DFT results

## Na2MoO4 [Fd-3m]
PBE results
high-frequency dielectric constant: 2.86

## KVO3 [Pbcm]
HSE06 results
high-frequency dielectric constant: 2.89